Simulation summary

Within HSE06 on r2SCAN geometries, an O atom (bonded to 2 Ga and 2 Zn; 3.41 Å from the defect) at an O vacancy holding one H (charge +1; as H on metal; the missing O was bonded to 2 Ga and 1 Zn; nearest metals Zn at 2.2 Å, Ga at 2.2 Å, Ga at 2.4 Å, Zn at 2.8 Å and Ga at 3.2 Å) in amorphous InGaZnO4 (remark: such values missed their lab check; a learned potential made the glass) is found to have a ¹⁷O NMR quadrupolar coupling parameter C_Q of 3.15 MHz.